* hexagonal wurtzite-phase CdS, space group P6₃mc (No. 186), with Ga on 6.25% of the Cd sites (1.2×10^21 cm^-3), periodic array of neutral dopants, at the undoped r2SCAN+rVV10 lattice, no spin-orbit coupling: LAK on r2SCAN geometries (remark: not checked against measurements) spectral weight kept by the unfolded band (at the Fermi surface) 70 %, share of the band on Ga (at the Fermi surface) 20 %, share of the band on the replaced atom before doping (at the Fermi surface) 3.0 %
* SiGe (F-43m) with Zn on 3.12% of the Si sites (7.3×10²⁰ cm⁻³), ordered alloy, periodic array of neutral dopants, at the undoped r2SCAN lattice, no spin-orbit coupling: r²SCAN (remark: not checked against measurements; the band is ill-defined at some k-points) spectral weight kept by the unfolded band (at the Fermi surface) 65 %, share of the band on Zn (at the Fermi surface) 8.7 %, share of the band on the replaced atom before doping (at the Fermi surface) 1.2 %
* crystalline Si3Ge (P-4m2) with 7.5×10²⁰ cm⁻³ of Zn impurities at 2.08% Si-site occupancy, ordered alloy, periodic array of neutral dopants, site beside 2 Si and 2 Ge, at the undoped r2SCAN lattice, site symmetry mm2, no spin-orbit coupling: TASK on r2SCAN geometries (remark: not checked against measurements; another form is close in energy, and other methods may prefer it) spectral weight kept by the unfolded band (at the Fermi surface) 61 %, share of the band on Zn (at the Fermi surface) 9.8 %, share of the band on the replaced atom before doping (at the Fermi surface) 1.4 %